Computed values

According to DFT (PBEsol), K2Mg3PbP4 (C222) (remark: doubtful: the gap is so narrow that the bands may be inverted) has a hole conductivity effective mass (directional harmonic mean) of 0.628 m0. At the r2SCAN+D3(BJ) level, FrAgCu2Se2 (C2/m) shows a hole conductivity effective mass (directional harmonic mean) of 0.595 m0. According to DFT (r2SCAN), Cd6Se3STe2 (C2) has a hole conductivity effective mass (directional harmonic mean) of 0.237 m0, a highest phonon frequency at q = 0 for the cell used in the calculation of 250.5 cm-1 and a mixing enthalpy with respect to I-4m2 Cd3Se2Te and I-4m2 Cd3S2Te of 1.055 meV per atom. At the DFT (r2SCAN) level, In2Tl3I5 (C2/m) (remark: doubtful) shows a hole conductivity effective mass (directional harmonic mean) of 0.405 m0. At the DFT (PBEsol) level, InAlBAs3 (Cm) (remark: doubtful: the gap is so narrow that the bands may be inverted) shows a hole conductivity effective mass (directional harmonic mean) of 0.124 m0. According to DFT (LDA), La4Se3S3 (Pmc21) has a hole conductivity effective mass (directional harmonic mean) of 0.599 m0. According to AM05, LiCsTeO4 (F-43m) (remark: doubtful) has a hole conductivity effective mass (directional harmonic mean) of 2.574 m0. At the r2SCAN+D3(BJ) level, BiSbSe2Te (Cm) shows a hole conductivity effective mass (directional harmonic mean) of 0.404 m0, a highest phonon frequency at q = 0 for the cell used in the calculation of 183.5 cm-1 and a mixing enthalpy with respect to R3m Sb2Se2Te and R3m Bi2Se2Te of 1.761 meV per atom. According to TASK, SnSi5C6 (P-4m2) (remark: doubtful) has a hole conductivity effective mass (directional harmonic mean) of 0.537 m0. According to HSE12, SnHgAgCuSe4 (I-4) has a hole conductivity effective mass (directional harmonic mean) of 0.204 m0. At the GLLB-SC level, SrBaTeBr2 (P2/m) shows a hole conductivity effective mass (directional harmonic mean) of 0.956 m0. At the DFT (PBEsol) level, Sc2SbAsO6 (R3m) shows a hole conductivity effective mass (directional harmonic mean) of 1.771 m0, an arithmetic mean of the Voigt and Reuss shear moduli of 32.06 GPa, a Hill-averaged Young's modulus of 85.80 GPa, a C11 of 179.5 GPa and a C12 of 101.4 GPa. According to DFT (r2SCAN), NbZnLaBaO6 (P1) (remark: doubtful) has a hole conductivity effective mass (directional harmonic mean) of 0.929 m0. At the r2SCAN+D3(BJ)-ATM level, Rb4HCl3 (Cmmm) (remark: doubtful) shows a hole conductivity effective mass (directional harmonic mean) of 5.458 m0. According to LMBJ, MgSbSe2I (C2/m) has a hole conductivity effective mass (directional harmonic mean) of 0.808 m0. At the DFT (PBEsol) level, Cd3Be2SeS4 (Cm) shows a hole conductivity effective mass (directional harmonic mean) of 0.380 m0, an arithmetic mean of the Voigt and Reuss shear moduli of 27.46 GPa, a Hill-averaged Young's modulus of 72.69 GPa, a Poisson's ratio (Hill) of 0.324 and an isotropic aggregate VP of 4.801 km s⁻¹. At the HLE16 level, KTlS5 (Cm) shows a hole conductivity effective mass (directional harmonic mean) of 2.682 m0. At the PBEsol+U+D3(BJ)-ATM level, VNbO5 (P4/nmm) shows a hole conductivity effective mass (directional harmonic mean) of 2.249 m0, an arithmetic mean of the Voigt and Reuss shear moduli of 33.90 GPa, a Hill-averaged Young's modulus of 86.28 GPa, a C11 of 195.6 GPa and a C12 of 95.27 GPa. At the r2SCAN+D4 level, Cd2Zn3S4Se (I-4m2) shows a hole conductivity effective mass (directional harmonic mean) of 0.402 m0. At the DFT (PBEsol) level, Mg3Be4Se2Te5 (R3m) shows a hole conductivity effective mass (directional harmonic mean) of 0.458 m0, an arithmetic mean of the Voigt and Reuss shear moduli of 21.84 GPa, a Hill-averaged Young's modulus of 57.19 GPa, a C11 of 82.19 GPa and a C12 of 31.02 GPa. At the DFT (r2SCAN) level, Sn2CdMgSb4 (I-4) shows a hole conductivity effective mass (directional harmonic mean) of 0.078 m0. At the WC level, Li2Na2SSe (P4mm) (remark: doubtful) shows a hole conductivity effective mass (directional harmonic mean) of 0.652 m0. At the DFT (PBEsol) level, GeSi13 (R3m) shows a hole conductivity effective mass (directional harmonic mean) of 0.215 m0, an arithmetic mean of the Voigt and Reuss shear moduli of 60.89 GPa, a Hill-averaged Young's modulus of 149.7 GPa, a C11 of 180.7 GPa and a C12 of 52.35 GPa. According to r2SCAN+D3(BJ), TiHf2SeS5 (P1) has a hole conductivity effective mass (directional harmonic mean) of 0.654 m0, a highest phonon frequency at q = 0 for the cell used in the calculation of 335.1 cm-1 and a mixing enthalpy with respect to R-3 Hf2TiSe6 and R-3 Hf2TiS6 of 0.789 meV per atom. According to DFT (r2SCAN), Ca3AlGa2Si2NbO14 (C2) (remark: doubtful) has a hole conductivity effective mass (directional harmonic mean) of 3.517 m0. At the mTASK level, NaCd2InSe3S (Cm) shows a hole conductivity effective mass (directional harmonic mean) of 0.606 m0. At the DFT (PBEsol) level, MgPo (F-43m) shows a hole conductivity effective mass (directional harmonic mean) of 0.220 m0, an arithmetic mean of the Voigt and Reuss shear moduli of 9.23 GPa, a Hill-averaged Young's modulus of 25.15 GPa, a C11 of 37.96 GPa and a C12 of 26.82 GPa. At the rMS-RPBEl level, PbMgCs2Te4 (I-42m) shows a hole conductivity effective mass (directional harmonic mean) of 0.734 m0. According to DFT (PBEsol), NaKAsH (P3m1) has a hole conductivity effective mass (directional harmonic mean) of 0.866 m0, an arithmetic mean of the Voigt and Reuss shear moduli of 8.73 GPa, a Hill-averaged Young's modulus of 22.39 GPa, a C11 of 42.73 GPa and a C12 of 16.70 GPa. At the WC+SOC level, CsYTe2 (P-3m1) shows a hole conductivity effective mass (directional harmonic mean) of 0.288 m0. According to DFT (PBEsol), SnThCs2S4 (P2/m) (remark: doubtful) has a hole conductivity effective mass (directional harmonic mean) of 0.443 m0. According to r2SCAN+D3(BJ)-ATM, K3Rb3OS2 (Fmm2) has a hole conductivity effective mass (directional harmonic mean) of 0.940 m0.